amorphous multicomponent oxide with In, Ga and Zn cations in a mole ratio of 1:2:1, O atom (of those within 4 Å) whose 1s level changes most at an O vacancy holding one H (charge -1; with two electrons trapped on metals) / LAK ΔSCF on r2SCAN geometries (remark: not checked against measurements; a learned potential made the glass; some sites may ionize in a larger cell; some sites aren't minima in HSE06; some sites include a lasting rearrangement of the glass; most sites are probably less stable than at charge +1) / site-to-site variation (1σ) in the O 1s core-level shift across 12 sites: 0.39 eV
otherwise H-passivated Si(110) surface, reaction CH3* + H* → CH4(g) (recombinative desorption) at two top atoms that surface each other across a trough (Ge-CH3 and Ge-H), 1.25 nm² supercell / transition-state theory on rev-vdW-DF2//r2SCAN+rVV10 (remark: r2SCAN+rVV10 missed its lab check on barriers; a state with two lone dangling bonds may have a lower, spin-polarized form) / log10 of the rate constant in s⁻¹ from the start of the path at 400 °C: -2.6 / log10 of the rate constant in s⁻¹ from the start of the path at 600 °C: 1.0 / log10 of the rate constant in s⁻¹ from the start of the path at 800 °C: 3.3 / log10 of the rate constant in s⁻¹ from the start of the path at 1000 °C: 4.8
SiO$_{2}$ (amorphous, 4.1 surface OH per nm²), C atom (in C4H11OSi; bonded to 2 H, O and C) of the adsorbed product of the step O-H* + SiMe3(OEt) → O-SiMe2(OEt)* + CH4, θ = 0.69 nm⁻² / PBEsol ΔSCF on r2SCAN+rVV10 geometries (remark: its lab check passed, but had no case like this; one small patch, and a learned potential made the glass; the surface is metastable, as it has a lower form; the product may have lower forms) / C 1s binding energy (referenced to the vacuum level of the adsorbate-free surface, calibrated to one measured line): 291.99 eV
ZnO (P63mc) with Sb on 1.39% of the Zn sites (5.9×10²⁰ cm⁻³), periodic array of neutral dopants, at the undoped r2SCAN lattice, site symmetry 3m, no spin-orbit coupling / LAK on r2SCAN geometries (remark: the same calculation in HSE06 missed its lab check; another form is close in energy, and other methods may prefer it) / free-carrier optical mass for light polarised along c (rigid-band host, equal electron concentration): 0.389 mₑ / optical effective mass perpendicular to the c axis (undoped host, rigid bands, same electron concentration): 0.403 mₑ
amorphous In-Ga-Zn oxide (In:Ga:Zn = 10:1:1), O atom (neighbours In at 2.05 Å (which has 3 O), In at 2.07 Å (5 O), In at 2.08 Å (5 O); 2.78 Å from the defect) at an O vacancy (charge +1; the missing O was bonded to 3 In; nearest metals In at 1.7 Å, In at 2.2 Å, In at 2.3 Å, In at 3.2 Å and In at 3.6 Å) / r2SCAN (remark: a learned potential made the glass; this form is never the stable one in HSE06) / integrated s spin density within the atom's PAW sphere: 0.004 electrons / p-projected spin density integrated over the atomic PAW sphere: 0.057 electrons
hydrogenated a-SiC containing 42 atom % H (Si$_{40}$C$_{44}$H$_{60}$ supercell), reaction Si-H + HF → Si-F + H2 of one molecule with one Si-H bond, at one 1.49 Å bond picked for a low transition state, with the attacked Si bonded to H at 1.49, C at 1.86, C at 1.90 and C at 1.92 Å, and the leaving H to 1 Si, before the molecule comes / r2SCAN+rVV10 (remark: the glass is a bond-switching model) / Bader charge on Si at the site of attack: 2.72 e / leaving H Bader charge: -0.67 e
the reaction Cu(Me-amd)* + O* → Cu* + CH3NC(CH3)(O)NCH3* on Cu(111), Me-amd: N,N'-dimethylacetamidinate / optB88-vdW//rev-vdW-DF2 (remark: this method puts whole depositions too far uphill) / reaction energy for separately adsorbed reactants and products: 1.29 eV
monoclinic ZrO2 (P21/c), F on O's site, charge 0, spin 1/2, on the O site with 3 Zr at a mean 2.09 Å, about C1 symmetry / HSE06 / total spin-up minus spin-down population of the F atoms: 0.01 electrons / total spin-up minus spin-down population of the O atoms: 0.29 electrons / total spin-up minus spin-down population of the Zr atoms: 0.70 electrons
the reaction COOH* → CO2* + H* on Mo(321) / rev-vdW-DF2 / transition-state O–H bond length for the bond being broken: 1.24 Å / imaginary frequency of the transition state (magnitude, rigid slab): 1353 1/cm / net atomic Bader charges summed over the adsorbate in the transition state: -1.21 e / ZPE correction to the forward barrier: -0.20 eV
the reaction SiH3F* → SiH3* + F* on Mo/Si-terminated tetragonal MoSi2(110) / r2SCAN+rVV10//rev-vdW-DF2 (remark: not checked against measurements) / reaction energy for separately adsorbed reactants and products: 0.51 eV
Bi2Te3-type indium(III) telluride, DFT-r2SCAN optimised crystal structure / r2SCAN+SOC + Boltzmann transport with a constant mean free path (remark: not checked against measurements; without dispersion, so weakly bound layers or chains may lie too far apart) / transverse orbital magnetoresistance Δρ/ρ at Bλ = 100 T nm (averaged over three axes): 1.1 % / transverse orbital magnetoresistance Δρ/ρ at Bλ = 1000 T nm (averaged over three axes): 62 % / longitudinal orbital MR (three-axis average, field × mean free path = 100 T nm): 0.42 % / longitudinal orbital MR (three-axis average, field × mean free path = 1000 T nm): 14 %
monoclinic hafnium oxide, nitrogen-titanium pair (N$_\text{i}$–Ti$_\text{Hf}$), charge +3, C1 symmetry, local vibrational mode: the highest of 2 / r2SCAN (remark: the structure may be metastable in r2SCAN) / mode kinetic energy fraction on the defect N: 0.71 / fractional contribution to the kinetic energy of the mode from one oxygen atom located 1.40 Å from the defect nitrogen: 0.13 / fractional contribution to the kinetic energy of the mode from one oxygen atom located 1.44 Å from the defect nitrogen: 0.08 / fractional contribution to the kinetic energy of the mode from one oxygen atom located 1.43 Å from the defect nitrogen: 0.07